Simulation summary

transition-state theory on ωB97M-V//r2SCAN+rVV10 predicts that the reaction Ru(tmm)(CO)3 → Ru(tmm)(CO)2* + CO (Ru(tmm)(CO)3 = tricarbonyl(trimethylenemethane)ruthenium) on SiOCH, modeled as methylated amorphous SiO2 with 2.8 Si-CH3 and 1.4 OH per nm² (1.45 nm² surface unit cell, gas-phase pressure of 10 Pa) (remark: r2SCAN+rVV10 missed its lab check on sticking probabilities; one patch of a glass that a learned potential made; the slab may have a lower form; with estimated vibrations) has a log₁₀ of the net reaction rate per surface site (s⁻¹) at 150 °C, side reactions ignored of -14.6, a log₁₀ of the net reaction rate per surface site (s⁻¹) at 250 °C, side reactions ignored of -11.9, a log₁₀ of the net reaction rate per surface site (s⁻¹) at 350 °C, side reactions ignored of -10.1 and a log₁₀ of the net reaction rate per surface site (s⁻¹) at 450 °C, side reactions ignored of -8.7.
transition-state theory on optB88-vdW//r2SCAN+rVV10 gives the reaction [C5H13O2Si]* + Mo(CO)6 → [C5H13O2Si]Mo(CO)5* + CO at a full inhibitor layer of trimethoxy(propyl)silane (bound by Si(nPr)(OMe)3 → SiC5H13O2* + CH2O* + ½ H2; 2.0 per nm²) on clean W(110) surface (1.48 nm² surface unit cell, gas-phase pressure of 10 Pa) (remark: not checked against measurements; an unconfirmed saddle; the separated products may be too high; with estimated vibrations) a log₁₀ of the net reaction rate per surface site (s⁻¹) at 150 °C, side reactions ignored of -12.8, a log₁₀ of the net reaction rate per surface site (s⁻¹) at 250 °C, side reactions ignored of -10.9 and a log₁₀ of the net reaction rate per surface site (s⁻¹) at 350 °C, side reactions ignored of -9.5.
transition-state theory on rev-vdW-DF2//r2SCAN+rVV10 predicts that the reaction O-H* + AlMe3 → O-AlMe2* + CH4 (AlMe3 = trimethylaluminium) at a full inhibitor layer of (dimethylamino)trimethylsilane (bound by SiMe3(NMe2) + H* → SiC3H9* + C2H7N; 2.7 per nm²) on amorphous Al2O3 surface with an OH density of 7.2 nm⁻² (1.11 nm² surface unit cell, gas-phase pressure of 10 Pa) (remark: not checked against measurements; one patch of a glass that a learned potential made; the slab has a lower form; with estimated vibrations) has a log₁₀ of the net reaction rate per surface site (s⁻¹) at 150 °C, side reactions ignored of -0.4, a log₁₀ of the net reaction rate per surface site (s⁻¹) at 250 °C, side reactions ignored of -0.8 and a log₁₀ of the net reaction rate per surface site (s⁻¹) at 350 °C, side reactions ignored of -1.0.
transition-state theory on optB88-vdW//r2SCAN+rVV10 predicts that the reaction O-H* + RuCpEt(CO)2 → O-Ru(C5H5)(CO)2* + C2H6 (RuCpEt(CO)2 = dicarbonyl(cyclopentadienyl)(ethyl)ruthenium) on amorphous HfO2 surface with an OH density of 6.7 nm⁻² (1.19 nm² surface unit cell, gas-phase pressure of 10 Pa) (remark: r2SCAN+rVV10 missed its lab check on sticking probabilities; one patch of a glass that a learned potential made; with estimated vibrations) has a log₁₀ of the net reaction rate per surface site (s⁻¹) at 150 °C, side reactions ignored of -7.9, a log₁₀ of the net reaction rate per surface site (s⁻¹) at 250 °C, side reactions ignored of -6.8, a log₁₀ of the net reaction rate per surface site (s⁻¹) at 350 °C, side reactions ignored of -6.0 and a log₁₀ of the net reaction rate per surface site (s⁻¹) at 450 °C, side reactions ignored of -5.4.